DFT results

According to SevenNet-0 (machine-learned potential), SrMnSi (P4/nmm, no. 129) has a volume of 25.7 A^3/atom.

According to r²SCAN+D4, Sr₂CaPBi (P4/mmm, no. 123) (at 3 GPa) has a volume of 33.2 A^3/atom.